First-principles data

O3* → O2* + O* on Ru(10-15) precovered with 8.9 O/nm², supercell area of 1.35 nm²
functional: harmonic transition-state theory on optB88-vdW//rev-vdW-DF2
remark: the same calculation in rev-vdW-DF2 missed its lab check on clean surfaces' barriers; the layer rearranges into a higher form than its reference, and a lower one may exist; the search may have missed a lower arrangement of the layer; the barrier may be far too high, as the top wasn't joined to the reactant; no saddle, as the path falls straight to the products
log10 of the site-normalized backward rate constant in s⁻¹ at unit coverages, 300 °C: -9.7

CH3CH2I* → CH2CH2I* + H* on Rh(111) at an hfac precoverage of 1.3 nm⁻², 1.57 nm² cell, hfac: hexafluoroacetylacetonate
functional: harmonic transition-state theory on RPBE//rev-vdW-DF2
remark: an adsorbed state may be short-lived; further bonds break past the saddle
log10 of the site-normalized backward rate constant in s⁻¹ at unit coverages, 300 °C: 8.3

the reaction H2* → 2 H* on Ir(111) precovered with 5.8 N per nm², 1.03 nm² cell
functional: harmonic transition-state theory on r²SCAN+rVV10//rev-vdW-DF2
remark: the same calculation in rev-vdW-DF2 missed its lab check on clean surfaces' barriers; the saddle is mainly another motion than the bond's breaking
log10 of the site-normalized backward rate constant in s⁻¹ at unit coverages, 300 °C: 6.0
base-10 logarithm of the reaction probability per incident gas molecule at 300 °C, if not blocked by the layer: -0.1